Relaxed structures from a DFT study of the reaction SiHCl3* → SiCl3* + H* on Si-terminated NbSi2(10-12) precovered with 9.1 Cl per nm²

They can include metastable forms and reference structures, such as a clean host or a free molecule. Learned potentials proposed many of the starting structures, and made any amorphous part.

A slab (Cl14Nb27Si60), relaxed in rev-vdW-DF2 with the first 45 atoms held:
101
Lattice="14.3393 0 0 -4.658 10.7008 0 0 0 25" pbc="T T F"
Si 10.837 1.617 6
Si 6.56 2.243 6.037
Si -0.275 5.184 6
Si 9.787 5.81 6.037
Si 2.952 8.751 6
Si -1.325 9.377 6.037
Si 13.782 0.504 6.487
Si 2.67 4.071 6.487
Si 5.897 7.638 6.487
Nb 8.364 0.541 6.881
Si 4.105 1.081 6.863
Nb 11.592 4.108 6.881
Si 7.332 4.648 6.863
Nb 0.479 7.674 6.881
Si 10.559 8.215 6.863
Nb 0.284 2.986 7.313
Nb 3.511 6.553 7.313
Nb 6.738 10.12 7.313
Nb 1.702 0.082 7.744
Nb 4.929 3.648 7.744
Nb 8.156 7.215 7.744
Si 9.119 3.031 7.763
Si -1.993 6.598 7.763
Si 1.234 10.165 7.763
Si 12.238 1.901 8.138
Si 1.126 5.468 8.138
Si 4.353 9.035 8.138
Si 6.803 2.023 8.588
Si 2.526 2.649 8.626
Si 10.03 5.59 8.588
Si 5.753 6.216 8.626
Si -1.082 9.157 8.588
Si 8.981 9.783 8.626
Si 9.748 0.911 9.076
Si -1.364 4.478 9.076
Si 1.863 8.045 9.076
Nb 4.331 0.947 9.47
Si 0.071 1.487 9.451
Nb 7.558 4.514 9.47
Si 3.298 5.054 9.451
Nb 10.785 8.081 9.47
Si 6.525 8.621 9.451
Nb 10.589 3.393 9.901
Nb -0.523 6.96 9.901
Nb 2.704 10.526 9.901
Nb 12.018 0.463 10.315
Nb 0.914 4.059 10.348
Si 8.334 7.026 10.349
Nb 4.121 7.595 10.285
Si -2.774 10.556 10.337
Si 5.101 3.428 10.378
Si 8.196 2.299 10.701
Si 11.415 5.864 10.688
Si 0.311 9.432 10.69
Si 2.775 2.396 11.117
Si 5.923 5.94 11.203
Si 1.746 6.692 11.198
Si 9.228 9.507 11.235
Si 4.939 10.24 11.237
Si 12.863 3.082 11.303
Si 8.904 4.918 11.628
Si 5.705 1.315 11.655
Si -2.231 8.486 11.796
Nb 0.267 1.326 12.013
Nb 3.499 4.944 12.004
Si -0.787 5.428 12.048
Nb 6.743 8.534 11.986
Si 10.478 1.814 12.053
Si 2.471 9.082 12.152
Nb 3.394 0.194 12.452
Nb 6.547 3.713 12.594
Nb 9.781 7.241 12.586
Nb 7.914 0.926 12.844
Nb 11.164 4.506 12.835
Nb 0.08 7.987 12.794
Si 4.424 8.012 12.832
Si 12.137 0.412 12.968
Si 1.537 3.319 13.058
Si 7.384 6.342 13.096
Si 9.036 3.179 13.309
Si 1.203 5.534 13.28
Si -3.605 10.012 13.306
Si 4.047 2.724 13.392
Si -2.144 6.779 13.588
Si 1.025 10.263 13.684
Cl 3.964 6.36 14.154
Si -0.688 1.783 14.272
Si 6.19 9.439 14.256
Cl 6.607 2.164 14.691
Cl 9.78 5.576 14.736
Cl 9.569 8.8 14.685
Cl 6.656 5.271 14.808
Cl 12.408 3.481 14.89
Cl -2.068 10.504 14.888
Cl 4.531 10.69 14.943
Cl 1.071 6.835 15.008
Cl 3.583 2.981 15.483
Cl -1.983 7.211 15.641
Cl 1.173 10.014 15.779
Cl -0.282 1.163 16.204
Cl 6.683 8.765 16.153
